Calculated properties

Compound & Space group & System & Theory & Remark & Result \\
\hline
AuCu3-type PuAl3 & - & neutral Pu vacancy, periodic cell with 32 atoms & HSE12 & not the ground state & electronic density of states near the Fermi level (within about 0.4 eV) 0.347 states/eV per atom; spin polarization around the Fermi energy 12.18 %; total spin moment per cell 35.94 μB; max. atomic spin moment ms 4.750 μB \\
WTiSiC3 (11-20) & #156 & 4.7 Å thick & r2SCAN & - & specific surface energy 1.98 J/m2 \\
V3Ru3Ga2 (11-20) & #160 & 8.4 Å thick & r2SCAN & - & workfunction 4.67 eV \\
BaWO4 & #15 & Ge substitutional on W, substitution level 1/4 & HSE06 & - & theoretical maximum gap around the Fermi energy 3.809 eV; theoretical energy separation between the highest filled and lowest empty states 2.116 eV; total spin moment per cell 2 μB; max. atomic spin moment ms 0.763 μB \\
Hf3NbC2Si2 & P3m1 & (11-20) surface, 6.4 Å film & PBEsol & - & specific surface energy 2.47 J/m2 \\
TiMoSeTe3 & P3m1 & neutral Te vacancy (site 2 of 6), 36-atom cell, from the pure elements & HSE06 & doubtful: it includes the strain energy of another functional's geometry & defect formation enthalpy ΔHf 0.27 eV \\
InBiO2 & P63/mmc & (10-10) surface, 8.7 Å film & r2SCAN & doubtful & workfunction 4.21 eV \\
MgIrCuAl & #216 & neutral Ir-on-Cu antisite defect, periodic cell with 32 atoms & vdW-DF-C09 & - & electronic density of states near the Fermi level (within about 0.4 eV) 0.371 states/eV per atom \\
Ca2Pd6Sn & P-3m1 & - & PBEsol & - & lowest ω_opt(Γ) (< 0 if imaginary) 67.38 cm⁻¹ \\
Ru5Pt & #189 & neutral Ru-on-Pt antisite defect, periodic cell with 36 atoms & HSE06 & - & electronic density of states near the Fermi level (within about 0.4 eV) 0.694 states/eV per atom \\
HfZrTi6Ge4 & #38 & - & HSE06 & - & electronic density of states near the Fermi level (within about 0.4 eV) 0.746 states/eV per atom; excess enthalpy over a mechanical mixture of I4mm ZrTi3Ge2 and I4mm HfTi3Ge2 0.065 meV atom⁻¹ \\
CeAgAs2 (100) & #129 & 4.0 Å thick & PBEsol & - & specific surface energy 1.17 J/m2 \\
Mo3N2 & #15 & neutral Mo vacancy, 30-site supercell, μ_Mo at the Mo-rich limit & PBEsol & - & defect formation enthalpy ΔHf 0.68 eV \\
BaAuSn & - & (100) film, about 10 Å thick (on the ordered crystal's own axes) & WC & - & electronic density of states near the Fermi level (within about 0.2 eV) 0.438 states/eV per atom \\
Y3Lu3Ru4Ni2 & I4/mmm & - & PBEsol & - & electronic density of states near the Fermi level (within about 0.4 eV) 0.549 states/eV per atom; G_VRH 53.65 GPa; Young's modulus E in the Hill approximation 140.1 GPa; maximum zone-centre phonon frequency ω_max of the modelled cell 203.2 cm⁻¹; excess enthalpy over a mechanical mixture of P4/mmm Y3Ru2Ni and P4/mmm Lu3Ru2Ni 5.172 meV atom⁻¹; ν_VRH 0.305 \\
Cd2Zn6S5Te3 & #156 & Al substitutional on Zn (site 5 of 6), substitution level 1/18 & LDA & doubtful: it includes the strain energy of another functional's geometry & substitution energy E_sub 0.68 eV \\
Zr4CuC2N & R-3m & neutral C vacancy, 32-atom cell, from the pure elements & optPBE-vdW & doubtful: it includes the strain energy of another functional's geometry & defect formation enthalpy ΔHf 2.35 eV \\
Hf2Mo2C3 (001) & #12 & 5.2 Å thick & PBEsol & - & workfunction 4.17 eV \\
Ga2Mg3Bi3 & #69 & - & BEEF-vdW & - & theoretical band gap Eg 0.00 eV \\
anti-CdI2-type Ti2O & P-3m1 & B substituting for O, 1 in 9 & r2SCAN & - & a-axis lattice constant 2.981 Å; c-axis lattice parameter 4.805 Å; average bond length at the dopant site (6 nearest neighbors) 2.140 Å; relative change in mean atomic volume 1.795 % \\
CaMg2P2O8 (10-11) & #147 & 3.8 Å thick & HSE06 & - & electron affinity 2.12 eV \\
TiNbAu & P4/nmm & (001) surface, 9.2 Å film & r2SCAN+SOC & - & electronic density of states near the Fermi level (within about 0.2 eV) 1.109 states/eV per atom \\
Pd3S2 & R32 & (10-11) surface, 13.1 Å film & TM & - & workfunction 4.83 eV \\
CaGa3Al & I4mm & (100) surface, 10.8 Å film & HSE06 & doubtful: it includes the strain energy of another functional's geometry & specific surface energy 0.71 J/m2 \\